crystal  space group  case  method  mean nearest-neighbour distance [Å]  mean bond length between the Al site and its 14 nearest neighbours [Å]
Al1 Ga1 Ru1  Cmcm  at the lattice parameters of MgRuGa  r2SCAN  2.570  2.925